With GGA-PBE, we obtain for AgReS₄ (Fd3̄m) a volume of 26.6 Å³ per atom.